- TiSb2P2 (Amm2): optB88-vdW (remark: doubtful: it includes the strain energy of another functional's geometry) energy of mixing ΔE_mix (reference states: TiP4 and TiSb4, both in space group Cmmm) 34.53 meV per atom